Cs2HgSeBr6 (I4/mmm); r²SCAN+rVV10; field gradient Vzz (Hg): -45.9 ×10²¹ V/m²; field gradient's asymmetry (Hg): 0.00
Y5Au2Sn (I4/mcm, tetragonal); r2SCAN; field gradient Vzz (Au): 11.9 ×10²¹ V/m²; field gradient's asymmetry (Au): 0.24; quadrupole coupling size (Au): 158 MHz; highest NQR line (Au): 79.5 MHz
MnAu2F8 (P-1, triclinic); r²SCAN+U+rVV10; field gradient Vzz (Mn): 1.21 ×10²¹ V/m²; field gradient's asymmetry (Mn): 0.33; quadrupole coupling size (Mn): 9.65 MHz; field gradient Vzz (Au): -21.9 ×10²¹ V/m²; field gradient's asymmetry (Au): 0.57
Pd9Au2Sb (P4/mmm, tetragonal); r2SCAN; field gradient Vzz (Au): 1.90 ×10²¹ V/m²; field gradient's asymmetry (Au): 0.00; quadrupole coupling size (Au): 25.2 MHz; highest NQR line (Au): 12.6 MHz
BaAuAl2 (Cmcm, orthorhombic); r2SCAN; field gradient Vzz (Au): 15.6 ×10²¹ V/m²; field gradient's asymmetry (Au): 0.74
WPt2 (I4/mmm); r2SCAN; field gradient Vzz (W): 2.90 ×10²¹ V/m²; field gradient Vzz (Pt): 2.64 ×10²¹ V/m²; field gradient's asymmetry (Pt): 0.00
Ba2PtSn3 (Pmm2); r2SCAN; field gradient Vzz (Pt): 19.5 ×10²¹ V/m²; field gradient's asymmetry (Pt): 0.06
Hf2ZrIr (P4/mmm, tetragonal); r2SCAN; field gradient Vzz (Ir): -12.4 ×10²¹ V/m²; field gradient's asymmetry (Ir): 0.00; quadrupole coupling size (Ir): 245 MHz; highest NQR line (Ir): 123 MHz
Y2Ir2Al3 (C2/m, monoclinic); r2SCAN; field gradient Vzz (Ir): 17.2 ×10²¹ V/m²; field gradient's asymmetry (Ir): 0.91; quadrupole coupling size (Ir): 339 MHz; highest NQR line (Ir): 191 MHz
Pd2AuGa2 (P4/mbm, tetragonal); r2SCAN; field gradient Vzz (Au): 0.78 ×10²¹ V/m²; field gradient's asymmetry (Au): 0.00
MnAuAl (P63/mmc, hexagonal); r2SCAN; field gradient Vzz (Au): 19.8 ×10²¹ V/m²; field gradient's asymmetry (Au): 0.18
Ca2Ag3Au4 (Fmmm, orthorhombic); r2SCAN; field gradient Vzz (Au): -19.2 ×10²¹ V/m²; field gradient's asymmetry (Au): 0.08
Rh2AuZn3 (Cmmm, orthorhombic); r2SCAN; field gradient Vzz (Au): 24.0 ×10²¹ V/m²; field gradient's asymmetry (Au): 0.27; quadrupole coupling size (Au): 318 MHz; highest NQR line (Au): 161 MHz
CoNiPd6 (P4/mmm, tetragonal); r2SCAN; field gradient Vzz (Co): -1.29 ×10²¹ V/m²; field gradient's asymmetry (Co): 0.00; quadrupole coupling size (Co): 13.1 MHz; highest NQR line (Co): 2.80 MHz; field gradient Vzz (Ni): 2.64 ×10²¹ V/m²; field gradient's asymmetry (Ni): 0.00
TlNiAu2O6 (C2/c, monoclinic); r²SCAN+U; field gradient Vzz (Au): 11.6 ×10²¹ V/m²; field gradient's asymmetry (Au): 0.20; quadrupole coupling size (Au): 153 MHz; highest NQR line (Au): 76.9 MHz
Ta3Mo2Pt (P4/mmm, tetragonal); r2SCAN; field gradient Vzz (Pt): -20.9 ×10²¹ V/m²; field gradient's asymmetry (Pt): 0.00
HfNiRhIr (Pmmm, orthorhombic); r2SCAN; field gradient Vzz (Hf): 5.92 ×10²¹ V/m²; field gradient's asymmetry (Hf): 0.54; quadrupole coupling size (Hf): 482 MHz; highest NQR line (Hf): 100 MHz; field gradient's asymmetry (Ni): 0.60
Ta2Ni9Au (P4/mmm, tetragonal); r2SCAN; field gradient Vzz (Ta): 0.88 ×10²¹ V/m²; quadrupole coupling size (Ta): 67.2 MHz; highest NQR line (Ta): 14.4 MHz; field gradient Vzz (Au): -1.89 ×10²¹ V/m²; field gradient's asymmetry (Au): 0.00
CeAuAl (Pnma, orthorhombic); r2SCAN; field gradient Vzz (Au): 12.8 ×10²¹ V/m²; field gradient's asymmetry (Au): 0.54; quadrupole coupling size (Au): 169 MHz; highest NQR line (Au): 88.7 MHz
Sr6MgCu (Amm2, orthorhombic); r2SCAN; field gradient Vzz (Mg): 1.11 ×10²¹ V/m²; field gradient's asymmetry (Mg): 0.24; quadrupole coupling size (Mg): 5.35 MHz; highest NQR line (Mg): 1.59 MHz; field gradient Vzz (Cu): 2.16 ×10²¹ V/m²; field gradient's asymmetry (Cu): 0.04
Ni2Pt2Zn3 (C2/m, monoclinic); r2SCAN; field gradient Vzz (Pt): 12.1 ×10²¹ V/m²; field gradient's asymmetry (Pt): 0.23
WRhPt2 (Pmmn, orthorhombic); r2SCAN; field gradient Vzz (Pt): -2.78 ×10²¹ V/m²; field gradient's asymmetry (Pt): 0.48
Pt7GaGe2 (I4/mmm); r2SCAN; field gradient Vzz (Ge): 0.20 ×10²¹ V/m²
Ba4AuZn (P4/mmm); r²SCAN+rVV10; field gradient Vzz (Au): 2.41 ×10²¹ V/m²; field gradient's asymmetry (Au): 0.00; quadrupole coupling size (Au): 31.9 MHz; highest NQR line (Au): 16.0 MHz; field gradient Vzz (Zn): 1.17 ×10²¹ V/m²; field gradient's asymmetry (Zn): 0.00